Computed values

We ran transition-state theory on optB88-vdW//r2SCAN+rVV10 (no better than guessing on published processes) on the initial uptake of HfCl4 after the inhibitor aniline (100 Pa; a layer with a one-molecule gap in each cell wherever it stays) on wurtzite CoO(0001) with 5.7 bridging OH per nm² (a model of cobalt's native oxide) versus amorphous SiO2 with 4.1 OH per nm² (precursor at 10 Pa) (remark: r2SCAN+rVV10 missed its lab check on sticking probabilities; first steps on ideal surfaces, not a film's selectivity; one patch of a glass that a learned potential made; the slab has a lower form; this approach missed its lab check on selectivity; this method nearly closes the oxide's gap; uptake on oxidised Co may be too high) and found that its log10 of the uptake rate on oxidised Co over that on SiO2 (150 °C) is 0.0.